[r²SCAN+rVV10] InGaZnO4 glass, reaction In-O + H2O → In-OH + H-O of one molecule with one In-O bond, at one 2.09 Å bond picked as typical, with the attacked In bonded to 5 O, and the leaving O to 1 Ga, 1 Zn and 1 In at angles of 102° and 137° to the bond, with the molecule beside it, before it reacts (remark: a learned potential made the glass; other bonds change too): Bader charge of the attacked In = 1.92 e, Bader charge of the leaving O = -1.30 e, Bader charge of the molecule's O = -1.32 e, Bader charge of the transferred H = 0.64 e
[r²SCAN+rVV10] amorphous In2O3, reaction In-O + H2O → In-OH + H-O of one molecule with one In-O bond, at one 2.19 Å bond picked as typical, with the attacked In bonded to 6 O, and the leaving O to 4 In at angles of 98°, 106° and 108° to the bond, in the product (remark: a learned potential made the glass; other bonds change too; the molecule falls apart with no barrier; the attacked bond doesn't fully break): Bader charge of the attacked In = 1.97 e, Bader charge of the leaving O = -1.31 e, Bader charge of the molecule's O = -1.36 e, Bader charge of the transferred H = 0.64 e